{"compound": "surface reaction N₂H₄(ads) → 2 NH₂(ads) on Mo(321) with 1.8 preadsorbed acetylacetonate ligands per nm²", "system": "1.67 nm² cell, acac: acetylacetonate", "method": "RPBE//rev-vdW-DF2", "remark": "the layer has a lower arrangement that the search missed; any barrier to entering the layer is left out", "apparent activation energy relative to the gas-phase reactant [eV]": -0.73}
{"compound": "O transfer from adsorbed HCHO to the surface, leaving adsorbed CH₂, on Ir(111) already bearing 1.9 MeCp ligands per square nanometer", "system": "supercell area of 1.61 nm²", "method": "rev-vdW-DF2", "remark": "this method missed its lab check on clean surfaces' barriers; any barrier to entering the layer is left out", "apparent activation energy relative to the gas-phase reactant [eV]": -0.01}
{"compound": "HCHO* → HCO* + H*, Ru(0001), 1.9 chd nm⁻² precoverage", "system": "1.59 nm² cell, chd: 1,3-cyclohexadiene", "method": "r2SCAN+rVV10//rev-vdW-DF2", "remark": "the same calculation in rev-vdW-DF2 missed its lab check on clean surfaces' barriers; any barrier to entering the layer is left out", "apparent activation energy relative to the gas-phase reactant [eV]": -1.54}